Compound	System	Functional	Remark	Intensity-weighted mean harmonic frequency [cm⁻¹]
SiO₂(101) (α-cristobalite, 4.9 single silanols/nm²)	band of the antisymmetric C-H stretch of CH3 bonded to In (4 modes per cell) at the reacting site after the step Hf-O-H* + InMe3 → Hf-O-InMe2* + CH4 (earlier: HfCl4 binds at O-H and loses Cl as HCl, then H2O replaces the grafted group's Cl with OH, releasing HCl (three times)), 1.6 nm² per periodic cell	rev-vdW-DF2	such values missed their lab check in r2SCAN+rVV10; the product may have lower forms	3052